Calculated properties

Na3CuTa4O12 (P-4m2), (101) surface by r2SCAN => specific surface energy 1.3 J/m^2